In experiments on BS (rhombohedral (r-BS), R-3m), the optical gap is 3.1 eV (powder, absorption onset at 400 nm, p-type, UV-vis absorption). With r2SCANh, we obtain for BS in Fmm2 (on the lattice of BSe) a theoretical band gap of 2.48 eV.